{"compound": "cubic BN", "system": "vacancy–magnesium defect pair (V_B–Mg_B), charge -1, spin 1/2, about C1 symmetry, nucleus: B with 4 N at 1.53 to 1.58 Å, 1.53 Å from the atom with the most spin", "method": "HSE06", "remark": "the ground state is unsure; in a test radical the isotropic part was over 25% off the all-electron value", "isotropic ¹¹B hyperfine coupling constant [MHz]": -17.1, "b(¹¹B) (A∥ = a + 2b) [MHz]": 3.00}